IrSb2Zr6 [P-62m, No. 189] by PET-OMat-S (machine-learned potential) → bulk modulus K 111 GPa